First-principles data

1. CoNi₃Si₈ (Pm3̄m): DFT-LDA density of states within about 0.4 eV of the Fermi level 0.216 states/eV per atom
2. Cu2ZnPbS4 (I-4), neutral Cu vacancy (site 1 of 2), 32-atom cell, from the pure elements: DFT (PBEsol) defect formation energy 1.15 eV
3. zinc-blende AlN, (110)-oriented surface, film 15.6 angstroms in thickness: PBE+D3 electron affinity 2.89 eV; vs observed: AlN (wurtzite, P63mc): electron affinity = 1.9 eV (298 K)
4. HgCdS2 (P63mc), Te substituting for S (next to 3 Cd and 1 Hg), 1 in 16: DFT (PBEsol) computed gap between filled and empty levels 0.000 eV
5. ordered In₀.₅Ga₀.₅Te (Pm), neutral tellurium on the indium site (Te_In) (site 1 of 3), periodic cell with 24 atoms: DFT (PBEsol) (remark: doubtful) density of states within about 0.4 eV of the Fermi level 0.422 states/eV per atom
6. In8AlGaAs10 (Pm): PET-MAD-S 1.6 (machine-learned potential) shear modulus (Hill average) 26.70 GPa, Young's modulus (Hill average) 69.32 GPa, highest zone-centre vibration of the computed cell 348.5 cm⁻¹, energy of mixing from In4GaAs5 and In4AlAs5 in the R3m structure 0.562 meV/atom
7. sidorenkite (Na₃MnCPO₇): DFT (PBEsol) computed band gap 1.94 eV
8. open-framework Si (Si24) (Cmcm), neutral monovacancy (V_Si) (site 3 of 3), 36 atoms per supercell, pure elements as reference: DFT (PBEsol) (remark: doubtful: it includes the strain energy of another functional's geometry) defect formation energy 3.50 eV
9. In3GaPSbAs2 (Pm): DFT-LDA energy of formation -0.18 eV/atom
10. GaP: hybrid DFT (HSE06) computed widest gap near the Fermi level 2.344 eV, computed gap between filled and empty levels 2.344 eV; vs observed: band gap = 2.3 eV (zinc-blende, indirect)
11. InAl2GaO6 (R3): DFT (PBEsol) volume 9.8 Å³/atom
12. HgMg₃S₃Se (P3m1), (112̄0)-oriented surface, film 4.1 angstroms in thickness: DFT (PBE) electron affinity 3.51 eV
13. CsAuSe (Cmcm), neutral gold vacancy (V_Au), periodic cell with 24 atoms: DFT (PBEsol) (remark: doubtful) net spin moment of the cell 0.249 μB, largest spin moment on one atom 0.032 μB
14. Pd, (110)-oriented surface, film 6.8 angstroms in thickness: DFT (PBE) density of states within about 0.2 eV of the Fermi level 2.226 states/eV per atom
15. Fe₃Ni₂, (0001)-oriented film, around 8 Å thick, {111} surface in the parent cubic setting: WC net moment 1.97 μB/atom
16. CsKTe₃ (Cmc2₁), (110)-oriented surface, film 6.9 angstroms in thickness: PBE+D3 computed smallest direct gap 1.093 eV